Calculated properties

When VPd2Ag in P4/mmm is calculated with r2SCAN, the DOS within ~0.2 eV of EF is 0.904 states/eV per atom and the Fermi velocity averaged over the Fermi surface is 3.417 10⁵ m/s.

When cobalt-site gold in Ir₃Co in No. 44 (substitution level 1/9) is calculated with PBEsol, the a is 2.697 Å, the length of lattice vector b is 8.618 Å, the unit-cell edge length c is 4.658 Å, the mean distance between the dopant and its 12 nearest neighbours is 2.737 Å and the per-atom volume change ΔV/V0 is 1.329 %.

When a neutral gold-on-lanthanum antisite defect in LaCuAuGe₂ in No. 119 (25-atom host supercell, chemical potentials taken from the elemental phases) is calculated with r2SCAN, the defect formation energy is 4.70 eV.

When ZrTaMo₁₄ in No. 65 is calculated with r2SCAN, the a is 6.355 Å, the length of lattice vector b is 8.985 Å and the unit-cell edge length c is 9.005 Å.